Computed values

* zircon-type lutetium orthovanadate, missing Lu atom (Va_Lu): r2SCAN with HSE06 band edges (remark: further charges may be stable) triple donor level (3+/2+) above E_v 0.09 eV, triple donor level (3+/2+) below E_c 4.39 eV, double donor level (2+/+) above E_v 0.57 eV, double donor level (2+/+) below E_c 3.91 eV, transition level (+/−) above E_v 1.32 eV, transition level (+/−) below E_c 3.16 eV
* monoclinic C2H10N2O6P2Zn2 [P21/c, No. 14], missing P atom (v_P): hybrid DFT (HSE06) double donor level (2+/+) above E_v 0.92 eV, double donor level (2+/+) below E_c 6.17 eV, donor level (+/0) above E_v 0.94 eV, donor level (+/0) below E_c 6.15 eV, acceptor level (0/−) above E_v 2.99 eV, acceptor level (0/−) below E_c 4.11 eV